crystal & space group & theory & remark & formation energy [eV per atom] \\
\hline
Al$_{5}$GaN$_{4}$P$_{2}$ & P3m1, #156 & PBEsol & - & -0.85 \\
C$_{5}$Si$_{4}$Sn & I-4, #82 & LDA & doubtful: it includes the strain energy of another functional's geometry & -0.05 \\
HfS$_{3}$SeSn & Pm, #6 & r²SCAN+D3(BJ) & - & -1.13 \\
Ru-Cu compound RuCu$_{2}$ & P-3m1, #164 & PBEsol & - & 0.21 \\
Ge$_{3}$Se$_{8}$Sn & P-4, #81 & vdW-DF & doubtful: it includes the strain energy of another functional's geometry & -0.20 \\
Mg2Cd2SeTe3 & Fmm2 & PBEsol & - & -0.66 \\
Ge3La2S6 & R3m & r²SCAN+rVV10 & - & -1.09 \\
TiRuCoGa & F-43m & LDA & - & -0.65 \\